Computed values

ordered Sc0.5Ga0.25Al0.25N [I-4, #82], +3% [110] uniaxial strain; GW (G0W0@HSE06); calculated band-gap energy: 4.22 eV